Mn$_{2}$VO$_{5}$ (manganese vanadium oxide) (space group C2/c, No. 15) | HSE06 hybrid DFT | calculated smallest valence-to-conduction band separation at the same k-point: 1.77 eV
NaPrO2 (space group I41/amd) | r2SCAN meta-GGA | enthalpy of formation: -2.8 eV per atom